Calculated properties

[r²SCAN] beta-SiB3(1 1 0) surface: surface energy σ = 2.04 J/m2
[r²SCAN] KBaScMoO6(10-10) surface (space group P63mc, #186): surface energy σ = 0.55 J/m2
[r²SCAN] beta-V2N(21-31) surface: surface energy σ = 2.86 J/m2
[PBEsol] AuHf8C4SeBr7 (space group P3m1), (0001) surface: surface energy σ = 0.10 J/m2
[r2SCAN+rVV10] Ta2Mn2SiP(1 0 2) surface (space group Pmc21, #26): surface energy σ = 2.42 J/m2
[r²SCAN] K2ZnS2(1 0 1) surface (space group Ibam, #72): surface energy σ = 0.38 J/m2
[r2SCAN+rVV10] MgIn2SiP4 (space group Pc), (010) surface: surface energy σ = 0.76 J/m2
[r²SCAN] CdIn3GeN5(5 1 0) surface (space group C2221, #20): surface energy σ = 1.58 J/m2
[r²SCAN] Sr4Ru3O12(10-14) surface (space group R-3, #148) (remark: perhaps lowered by a distortion): surface energy σ = 0.84 J/m2
[r2SCAN+rVV10] Al16Sb19(01-12) surface (space group R3, #146): surface energy σ = 0.81 J/m2
[r²SCAN] Ca7CuZn8O16 (space group P21), (301) surface: surface energy σ = 1.05 J/m2
[r²SCAN] Na3In2(PO4)3 (space group C2/c), (100) surface: surface energy σ = 0.79 J/m2
[r2SCAN+rVV10] Mg2SI2 (space group P-3m1), (0001) surface: surface energy σ = 0.12 J/m2
[r²SCAN] SrPd4Al(1 0 0) surface (space group P4/mmm, #123): surface energy σ = 1.07 J/m2
[PBEsol] Ni7Si (space group Fm-3m), (100) surface: surface energy σ = 2.60 J/m2
[r2SCAN+rVV10] Bi4In2S9(0001) surface (space group P-3c1, #165): surface energy σ = 0.37 J/m2